First-principles data

Formula & Symmetry & Case & Theory & e²qQ/h for ⁶⁹Ga [MHz] & Atomic spin population (Voronoi partitioning) [electrons] \\
\hline
wurtzite GaN & P63mc & Cd on Ga's site next to Mg on Ga's site, charge 0, spin 1, about Cs symmetry, nucleus: Ga with 4 N at 1.92 to 1.95 Å, 3.82 Å from the atom with the most spin, mean of 2 alike & r2SCAN on HSE06 geometries & -5.41 & 0.000 \\